Within Boltzmann equation in PET-MAD, on a structure that the potential relaxed and DFT didn't, Cu2MgO4 in No. 10 (temperature: 300) is found to have a coherence fraction κ_C/κ_L at 300 K (MLIP, BTE) of 1.24 %, a relative contribution of four-phonon processes to the scattering of heat-carrying modes at 300 K, from the Boltzmann transport equation with a machine-learned potential of 8.3 %, a phonon mean free path at 50% cumulative lattice thermal conductivity at 300 K (BTE, machine-learning potential) of 34.7 nm, a κ_lat (a axis, 300 K, MLIP-BTE) of 6.01 W m-1 K-1, a κ_ph,b (300 K, MLIP + BTE) of 45.55 W m-1 K-1 and a lattice contribution to the c-axis thermal conductivity at 300 K from Boltzmann transport theory with a machine learning potential (MLP) of 6.70 W m-1 K-1. Tm2BiO2(101) surface in No. 139 was studied in r²SCAN, where its work function equals 4.02 eV. Lu5CN4 in No. 129 was studied in r²SCAN, where its volume per atom equals 13.5 Å3/atom. Within r2SCAN+rVV10, GaAl2As3 in No. 186 is found to have a theoretical density of 4.26 g cm⁻³, a ΔE vs. competing phases of 4 meV per atom and an atomization energy per atom of 3.83 eV per atom. Within r²SCAN, AlTi4N5 in No. 139 is found to have a compression modulus of 289 GPa. Within PBE0, calcite-type AlBO3 is found to have a net spin moment of 0.00 μB/atom. Ge2AsSe2 in No. 166 was studied in r2SCAN+rVV10, where its calculated band gap equals 0.00 eV. SrLa2O4 in No. 62 was studied in HSE, where its calculated minimum direct energy gap equals 4.75 eV and its calculated band-gap energy (incl. SOC) equals 4.66 eV. RbBeP in Pnma was studied in r2SCAN+rVV10, where its G equals 17 GPa and its tensile modulus equals 43 GPa. Ag4Sn in R-3m was studied in r2SCAN+rVV10, where its G equals 22 GPa and its tensile modulus equals 60 GPa. GaGeSi3As in No. 19 was studied in r2SCANh, where its calculated minimum direct energy gap equals 2.18 eV, its calculated band-gap energy (incl. SOC) equals 1.77 eV, its theoretical density equals 3.81 g cm⁻³ and its ΔE vs. competing phases equals 97 meV per atom. SrCaSnSi2 in No. 62 was studied in r²SCAN, where its G equals 32 GPa and its tensile modulus equals 78 GPa.